Computed values

When a lead dopant on a tantalum site in 1T-TaS$_2$ (substituted fraction x = 1/18) is calculated with vdW-DF3-opt2 (remark: doubtful: it includes the strain energy of another functional's geometry), the ΔE$_{sub}$ is 3.89 eV. When the ordered Hg$_{0.4}$Zn$_{0.6}$Te(010) surface in Cm (8.8 Å thick film) is calculated with DFT-r2SCAN, the surface formation energy is 0.22 J m-2. When a neutral Zn vacancy (site 1 of 3) in HgZn5Te6 in R3 (24-atom cell, from the pure elements) is calculated with DFT (LDA) (remark: doubtful: it includes the strain energy of another functional's geometry), the formation enthalpy is 2.37 eV. When a gallium dopant on an indium site in NbVInC in P$\bar{3}$m1 (12.5% Ga doping) is calculated with DFT-PBEsol, the density of electronic states g(E) within roughly 0.4 eV on either side of the Fermi level is 0.575 states/eV per atom. We ran DFT-PBEsol on a neutral silver interstitial in Ag$_3$VSe$_4$ in P$\bar{4}$3m (32-atom supercell, elemental reference states) and found that its formation enthalpy is 0.77 eV. We ran DFT-PBEsol on V5IrGa2 in I4/mmm and found that its calculated energy band gap is 0.00 eV. When an iron dopant on a platinum site in ScHfPt in Pnma (substituted fraction x = 1/8) is calculated with DFT-HSE06, the density of electronic states g(E) within roughly 0.4 eV on either side of the Fermi level is 0.507 states/eV per atom. When Fe$_2$PtNi$_5$ in Cmmm is calculated with DFT-PBEsol, the E$_f$ is -0.11 eV atom⁻¹.